When an Ir atom occupying a Pt lattice site in orthorhombic AlLaPt (Pnma) (1-in-8 replacement) is calculated with DFT (PBEsol), the substitution energy is 0.6 eV. When a Te atom occupying an As lattice site (site 4 of 4) in monoclinic As4Ga3In3Sb2 (Pm) (1-in-8 replacement) is calculated with MACE-MPA-0 (machine-learned potential), the substitution energy is 0.1 eV. We ran SCAN+rVV10 on Se substituting for Sb (next to 3 Al and 1 Ga) in Ga5Al3Sb8 (Cmm2) (1 in 16) (remark: doubtful: it includes the strain energy of another functional's geometry) and found that its substitution energy is -0.2 eV. We ran PET-OMat-S (machine-learned potential) on Bi substituting for Te in Cu4TiTe4 (I-42m) (1 in 16) and found that its substitution energy is 1.5 eV. When a Lu atom occupying a Sc lattice site (site 2 of 2) in hexagonal BiC2Sc4Zn (P-6m2) (1-in-16 replacement) is calculated with DFT (r2SCAN), the substitution energy is 0.0 eV. We ran OFR2 on a Rh atom occupying a Ni lattice site in beta1-Ni3Si (1-in-24 replacement) (remark: doubtful: it includes the strain energy of another functional's geometry) and found that its substitution energy is 0.3 eV. We ran hybrid DFT (HSE06) on P substituting for N (site 2 of 3) in Hf4Zr2CN5 (C2/m) (1 in 15) and found that its substitution energy is 3.1 eV. When a Re atom occupying a Ni lattice site in B2 AlNi (1-in-16 replacement) is calculated with PET-OMat-S (machine-learned potential), the substitution energy is 1.5 eV. When a Te atom occupying a Se lattice site in rhombohedral InNi3Se2Sn (R-3m) (1-in-8 replacement) is calculated with MACE-MPA-0 (machine-learned potential), the substitution energy is 0.7 eV. When a Cd atom occupying a Mg lattice site in B3 MgSe (1-in-27 replacement) is calculated with DFT (r2SCAN), the substitution energy is 1.4 eV. When Al substituting for Ag in PtAg3 (Pm-3m) (1 in 24) is calculated with DFT (r2SCAN), the substitution energy is -1.6 eV. When a Ge atom occupying a P lattice site (site 1 of 4) in orthorhombic ordered AlP0.625Sb0.375 (Amm2) (1-in-20 replacement) is calculated with DFT (r2SCAN), the substitution energy is 1.9 eV. We ran DFT (PBEsol) on an Al atom occupying a Zn lattice site in tetragonal Cu3RuZn4 (P4/mmm) (1-in-16 replacement) and found that its substitution energy is -0.5 eV. When Mo substituting for V (site 1 of 2) in VSb2Se4 (P-1) (1 in 4) is calculated with rVV10, the substitution energy is 1.6 eV. When an Y atom occupying a Ba lattice site in orthorhombic BaO3Ti (1-in-8 replacement) is calculated with DFT (r2SCAN), the substitution energy is -0.2 eV. We ran SOGGA on Sn substituting for Si in TiSi2 (P3212) (1 in 18) and found that its substitution energy is 1.3 eV. When an As atom occupying a S lattice site (site 1 of 7) in trigonal S7SeSn2Ta2 (P3m1) (1-in-28 replacement) is calculated with MACE-MPA-0 (machine-learned potential) (remark: doubtful: it includes the strain energy of another functional's geometry), the substitution energy is 1.6 eV. When an Au atom occupying a Pt lattice site (9-fold site) in monoclinic HfNiPt2Si4 (Pm) (1-in-8 replacement) is calculated with hybrid DFT (HSE06), the substitution energy is 1.8 eV. We ran r²SCAN+D3(BJ) on a Zr atom occupying a Bi lattice site (site 1 of 2) in trigonal Bi2InSb3Te9 (P3m1) (1-in-6 replacement) and found that its substitution energy is -1.5 eV. When Be substituting for Al in RuAl2 (I4/mmm) (1 in 18) is calculated with DFT (r2SCAN), the substitution energy is 0.9 eV. We ran hybrid DFT (HSE06) on a Sn atom occupying an In lattice site (site 3 of 3) in monoclinic Ga2In3N8Sc3 (Pm) (1-in-6 replacement) (remark: doubtful: it includes the strain energy of another functional's geometry) and found that its substitution energy is 1.1 eV. When an Y atom occupying a La lattice site (next to 1 Sn and 5 Te) in tetragonal La5SnTe4 (I4/m) (1-in-15 replacement) is calculated with optPBE-vdW, the substitution energy is 0.5 eV. When a Sn atom occupying a Bi lattice site in monoclinic BiK2ScTe4 (P2/m) (1-in-4 replacement) is calculated with DFT (r2SCAN), the substitution energy is 0.5 eV. When a Te atom occupying a Br lattice site in rhombohedral Br2IK (R-3m) (1-in-14 replacement) is calculated with hybrid DFT (HSE06), the substitution energy is 1.9 eV. We ran DFT (r2SCAN) on Ag substituting for Mg in BaSrMgIn (F-43m) (1 in 8) (remark: doubtful) and found that its substitution energy is -0.2 eV. We ran SevenNet-0 (machine-learned potential) on substitutional Ag in Pd (1-in-27 replacement) and found that its substitution energy is 0.0 eV. We ran optPBE-vdW on Ca substituting for Ta in TaAs (I41md) (1 in 18) and found that its substitution energy is 0.7 eV. We ran MACE-MPA-0 (machine-learned potential) on Li substituting for Ru in Ru2Al3 (I4/mmm) (1 in 18) and found that its substitution energy is 1.4 eV. We ran DFT (r2SCAN) on a Bi atom occupying a Sn lattice site in tetragonal Au4In2SbSn (I4/mmm) (1-in-4 replacement) (remark: doubtful) and found that its substitution energy is 0.3 eV. We ran mBEEF on a Si atom occupying an Al lattice site (next to 3 Ir, 2 Ni and 3 Rh) in trigonal Al3IrNiRh (P3m1) (1-in-18 replacement) (remark: doubtful: it includes the strain energy of another functional's geometry) and found that its substitution energy is 1.0 eV. When Pt substituting for Ni (4-fold site) in Ca2Ni3ZnSi4 (C222) (1 in 9) is calculated with DFT-LDA (remark: doubtful: it includes the strain energy of another functional's geometry), the substitution energy is -0.9 eV. We ran hybrid DFT (HSE06) on a Sb atom occupying a Si lattice site in tetragonal GaPd2SiSr (P4/nmm) (1-in-8 replacement) (remark: doubtful: it includes the strain energy of another functional's geometry) and found that its substitution energy is -0.4 eV.